Compound & Symmetry & Case & Theory & Result \\
\hline
In$_7$Ga$_{25}$N$_{32}$ & #215 & nonmagnetic calculation & r2SCANh & volume 12 Å³ per atom \\
KWSbO6 & Ima2 & - & G0W0@r2SCAN & calculated band gap by G0W0 5.05 eV \\
AgMgInSe$_3$ & #20 & - & DD-RSH-CAM & calculated band gap by DD-RSH-CAM 2.27 eV \\
Mo$_{16}$Ni$_{31}$Ir & #42 & - & PBEsol & bulk modulus 264 GPa \\
Nb$_2$NiGe$_2$ & #12 & (20$\bar{1}$)-oriented surface, nonmagnetic calculation & r2SCAN & work function 4.5 eV \\
CuAsTe & #62 & - & r2SCAN & formation energy -0.1 eV per atom \\
epsilon-FeSi & P213 & (111) surface & r2SCAN & surface energy 2.2 J/m² \\
Li$_2$MnZrO$_4$ & #119 & - & r2SCAN+U & volume 10 Å³ per atom \\